Calculated properties

formula  space group  system  theory  result
CuHg2GaS4  I-42m  -  HSE06  computed smallest valence-to-conduction band separation at the same k-point 1.06 eV
Mg2Ga2SeS4  P-3m1  (0001) facet  r2SCAN+rVV10  ionization potential 5.08 eV
Sc3InS6  C2/c  temperature: 300  r²SCAN  c-axis lattice thermal conductivity at 300 K from the Boltzmann transport equation with r2SCAN 2.47 W/mK
Bi4As3Se  Pm  -  GGA-PBEsol  formation energy from the elements -0.06 eV per atom
LaAu3In4  P4/mmm  -  r2SCAN+rVV10  volume 23.5 Å³/atom
Rb3AlO3  C2/m  -  r²SCAN  r2SCAN-calculated ε_inf 2.77
Li8PdO6  R-3  -  r²SCAN  κL along the highest-κ direction at 300 K (r2SCAN, BTE) 5.71 W/mK
GeSiTe3  R3  temperature: 300, mass of: Te, mass: 8.0  Boltzmann equation in r2SCAN+rVV10, with Te's mass set to 8  relative coherence contribution to the lattice thermal conductivity at 300 K (BTE, r2SCAN, one element's mass changed) 5.00 %; four-phonon contribution to the total scattering rate of heat-carrying phonons at 300 K with one element's mass modified (BTE, r2SCAN) 11.0 %; phonon mean free path at 50% cumulative lattice thermal conductivity at 300 K (BTE, r2SCAN, one element's mass changed) 58.0 nm; lattice thermal conductivity along the a axis at 300 K from the Boltzmann transport equation in r2SCAN with the atomic mass of one element changed 2.71 W/mK; r2SCAN lattice thermal conductivity κ_lat in the b direction at 300 K from the Boltzmann transport equation with one element's mass altered 2.71 W/mK; phonon thermal conductivity in the c direction at 300 K from the BTE with r2SCAN force constants and one element assigned a different mass 1.31 W/mK
TiTa4W3  Pmmm  pair: Ti W  a learned potential, in random cells that it relaxed and DFT didn't  E_ord (MLIP energies, cells relaxed with the MLIP and not DFT) -1 meV atom⁻¹
Cu2ZnSiTe2S2  C2  -  r²SCAN  κL along the highest-κ direction at 300 K (r2SCAN, BTE) 5.91 W/mK
Cu2Ga2Te3Se  C2  -  r2SCAN+rVV10  volume 25.5 Å³/atom
Li3GaSiO5  Pna21  -  HSE06  computed smallest valence-to-conduction band separation at the same k-point 5.88 eV; computed Eg (with SOC) 5.74 eV; density ρ 3.24 g cm⁻³; signed distance to the hull of all other phases (positive above) -9 meV atom⁻¹